First-principles data

crystal, space group, theory, result
CuBe3AlO5, No. 186, r²SCAN, largest principal value of the r2SCAN BTE lattice thermal conductivity tensor at 300 K 109.53 W/mK; ratio of lattice thermal conductivity to coefficient of linear thermal expansion at 300 K (r2SCAN) 17.08 MW/m
YCu3Te3, No. 148, "r²SCAN with the gap of HSE06, with independent particles", largest principal refractive index at 1310 nm 3.50
ThOs4As9P3, R3, r²SCAN, formation enthalpy -0.5 eV/atom
ZrNbCN, No. 123, r²SCAN, magnetic moment per atom 0.0 Bohr magnetons per atom